- Mo2TaSe2Te4 (P3m1, #156), neutral molybdenum-on-tantalum antisite defect (MoTa), 36-atom supercell: r2SCAN+rVV10 mean outward shift of the defect site's first shell of neighbours -0.026 Å, largest shift of a host atom 0.043 Å
- Rh6ZrSc5 (Cmmm, #65): PET-OMAD-S (machine-learned potential) (remark: without LO-TO splitting) highest zone-center phonon 300 cm-1